First-principles data

[PBEsol on HSE06 geometries] monoclinic HfO2 [P21/c], Ir on Hf's site, charge 0, spin 1/2, about C1 symmetry, nucleus: Hf with 7 O at 2.05 to 2.29 Å, 3.35 Å from the atom with the most spin (remark: hardly checked against measurements for such a metal; the isotropic part lacks core polarization): isotropic ¹⁷⁷Hf hyperfine coupling a = 13.8 MHz, axial ¹⁷⁷Hf hyperfine coupling b (A∥ = a + 2b) = 0.92 MHz
[DD-PBE0] N on O's site in amorphous InGaZnO4, at an O site originally bonded to Ga at 1.92 Å, Zn at 2.00 Å, Ga at 2.11 Å, In at 2.25 Å (remark: a learned potential made the glass; not checked against measurements, and a related check on crystals missed; a single hole may be bound too weakly; one site in one model; includes a lasting rearrangement of the glass): effective correlation energy U = -0.71 eV